CrRbSe2 (space group C2/c, monoclinic) | DFT (PBEsol) | energy of formation: -0.70 eV/atom
Co12FePt3 (space group P4/mmm, tetragonal) | MACE-MPA-0 (machine-learned potential) | energy of formation: -0.03 eV/atom